First-principles data

Within PBEsol, rhombohedral Mn₄NaO₈ [R3̄m] (remark: doubtful) is found to have an average DOS within approximately ±0.4 eV of the Fermi level of 0.317 states/eV per atom and a spin polarisation in the vicinity of the Fermi level of -99.61 %.